{"formula": "YZrN2", "sg": "P4/mmm", "xc": "AM05", "elastic Debye temperature [K]": 678.0}
{"formula": "Au2Cu3NiSn2", "sg": "Amm2", "xc": "DFT (r2SCAN)", "elastic Debye temperature [K]": 192.2}
{"formula": "WIr2", "sg": "C2/m", "xc": "DFT-PBEsol", "elastic Debye temperature [K]": 401.2}
{"formula": "Sr3PbS4", "sg": "P4/mmm", "case": "in the Sr3CaS4 lattice", "xc": "DFT-PBEsol", "elastic Debye temperature [K]": 298.4}
{"formula": "BiTaO4", "sg": "I41/amd", "xc": "DFT (r2SCAN)", "elastic Debye temperature [K]": 283.7}
{"formula": "HfNF", "sg": "R-3m", "xc": "hybrid DFT (HSE06)", "elastic Debye temperature [K]": 376.4}
{"formula": "Cs3TaO4", "sg": "I-42m", "xc": "DFT-PBEsol", "elastic Debye temperature [K]": 136.6}
{"formula": "Pt10PbGe", "sg": "Pmmm", "xc": "DFT-PBEsol", "elastic Debye temperature [K]": 208.1}
{"formula": "Ag3Cd2SbO6", "sg": "C2/m", "case": "in the Ag3Cd2BiO6 lattice", "xc": "DFT (r2SCAN)", "elastic Debye temperature [K]": 277.5}
{"formula": "Fr3HF2", "sg": "P-3m1", "xc": "DFT (r2SCAN)", "elastic Debye temperature [K]": 125.1}
{"formula": "InAl2P3", "sg": "Imm2", "case": "on the lattice of InAl2As3", "xc": "DFT-PBEsol", "elastic Debye temperature [K]": 408.8}
{"formula": "Zn5Sc3", "sg": "Cmmm", "xc": "DFT (r2SCAN)", "elastic Debye temperature [K]": 357.1}
{"formula": "Zr2InTe4", "sg": "P2/m", "xc": "DFT (r2SCAN)", "elastic Debye temperature [K]": 176.6}
{"formula": "Li4ZrS4", "sg": "I-42m", "xc": "DFT-PBEsol", "elastic Debye temperature [K]": 296.8}
{"formula": "HfRhPb", "sg": "Pnma", "case": "in the HfRhGe lattice", "xc": "DFT (r2SCAN)", "elastic Debye temperature [K]": 275.4}
{"formula": "FePd5Sb", "sg": "P4/mmm", "xc": "DFT-PBEsol", "elastic Debye temperature [K]": 331.4}
{"formula": "InB3N4", "sg": "Cm", "xc": "rev-vdW-DF2", "elastic Debye temperature [K]": 569.6}
{"formula": "Nb5Mo4", "sg": "P-3m1", "xc": "DFT-PBEsol", "elastic Debye temperature [K]": 388.0}
{"formula": "B3AlSb3As", "sg": "Pmm2", "xc": "PET-OMat-S (machine-learned potential)", "elastic Debye temperature [K]": 398.1}
{"formula": "LiCaFeO3", "sg": "C2", "xc": "rigid-ion Morse (force field)", "elastic Debye temperature [K]": 585.3}
{"formula": "Ta3SiC", "sg": "Cmcm", "xc": "DFT-PBEsol", "elastic Debye temperature [K]": 426.7}
{"formula": "CsIrS2", "sg": "R3m", "xc": "DFT (r2SCAN)", "elastic Debye temperature [K]": 283.0}
{"formula": "ordered Hf0.5Zr0.5O2", "sg": "Pm", "xc": "DFT-PBEsol", "elastic Debye temperature [K]": 500.9}
{"formula": "MgSnCl6", "sg": "P312", "xc": "DFT-PBEsol", "elastic Debye temperature [K]": 283.0}
{"formula": "Ba2WTiO6", "sg": "Fm-3m", "xc": "DFT-PBEsol", "elastic Debye temperature [K]": 517.1}
{"formula": "Ga4Al2AsSb5", "sg": "C2", "xc": "MACE-MPA-0 (machine-learned potential)", "elastic Debye temperature [K]": 251.3}
{"formula": "Ga6NPAs4", "sg": "Pm", "xc": "MACE-MPA-0 (machine-learned potential)", "elastic Debye temperature [K]": 312.4}
{"formula": "In2WO6", "sg": "I-42m", "xc": "DFT (r2SCAN)", "elastic Debye temperature [K]": 374.7}
{"formula": "ScLuAl2O6", "sg": "P-3m1", "xc": "DFT-PBEsol", "elastic Debye temperature [K]": 626.3}
{"formula": "KMgAsO4", "sg": "I-4", "xc": "DFT (r2SCAN)", "elastic Debye temperature [K]": 266.9}
{"formula": "Hf4Fe3Rh", "sg": "P4/mmm", "xc": "DFT-PBEsol", "elastic Debye temperature [K]": 303.9}
{"formula": "ScMnGe", "sg": "I4/mmm", "xc": "SevenNet-l3i5 (machine-learned potential)", "elastic Debye temperature [K]": 376.9}